- AuGa$_2$Mg$_2$ (#12): r²SCAN d$_{NN}$(Ga–Ga) 2.51 Å, minimum gold–gallium bond distance d$_{min}$ 2.59 Å, minimum magnesium–gallium bond distance d$_{min}$ 2.73 Å, minimum magnesium–gold bond distance d$_{min}$ 2.79 Å
- AlSb$_2$Y$_6$ (#189): r²SCAN+rVV10 minimum yttrium–aluminum bond distance d$_{min}$ 2.98 Å, minimum yttrium–antimony bond distance d$_{min}$ 3.13 Å
- Ac$_2$AsClH$_2$ (#164): r²SCAN minimum actinium–hydrogen bond distance d$_{min}$ 2.52 Å, minimum hydrogen–chlorine bond distance d$_{min}$ 3.07 Å, minimum actinium–arsenic bond distance d$_{min}$ 3.15 Å
- Ba4SbAsCl2 (P2/m): r²SCAN+rVV10 minimum barium–arsenic bond distance d$_{min}$ 3.25 Å, minimum barium–chlorine bond distance d$_{min}$ 3.35 Å, minimum barium–antimony bond distance d$_{min}$ 3.35 Å
- Ge$_3$La$_2$MgZn$_4$ (#115): r²SCAN minimum zinc–germanium bond distance d$_{min}$ 2.47 Å, minimum magnesium–zinc bond distance d$_{min}$ 2.63 Å, minimum lanthanum–germanium bond distance d$_{min}$ 3.26 Å
- Er2S3 (Pnma): r²SCAN minimum erbium–sulfur bond distance d$_{min}$ 2.71 Å
- NaH2PO4·2H2O (P212121): r²SCAN minimum hydrogen–oxygen bond distance d$_{min}$ 0.97 Å, minimum phosphorus–oxygen bond distance d$_{min}$ 1.50 Å, minimum sodium–oxygen bond distance d$_{min}$ 2.31 Å
- Zr2Ag (P4/nmm): r²SCAN d$_{NN}$(Ag–Ag) 2.84 Å, minimum zirconium–silver bond distance d$_{min}$ 2.93 Å, d$_{NN}$(Zr–Zr) 3.12 Å
- tetragonal CeHfGe₂O₈ (I4̄m2): r²SCAN minimum germanium–oxygen bond distance d$_{min}$ 1.74 Å, minimum hafnium–oxygen bond distance d$_{min}$ 2.15 Å, minimum cerium–oxygen bond distance d$_{min}$ 2.24 Å
- Au$_2$La$_6$NS (#14): r²SCAN+rVV10 minimum lanthanum–nitrogen bond distance d$_{min}$ 2.55 Å, minimum lanthanum–sulfur bond distance d$_{min}$ 2.88 Å, minimum lanthanum–gold bond distance d$_{min}$ 3.09 Å
- Pd$_5$Pt$_4$Zn$_4$ (#87): r²SCAN minimum palladium–zinc bond distance d$_{min}$ 2.58 Å, minimum platinum–zinc bond distance d$_{min}$ 2.64 Å
- Cl$_6$HPuRb$_2$ (#2): r²SCAN+U minimum hydrogen–chlorine bond distance d$_{min}$ 1.56 Å, minimum plutonium–chlorine bond distance d$_{min}$ 2.68 Å, minimum rubidium–chlorine bond distance d$_{min}$ 3.24 Å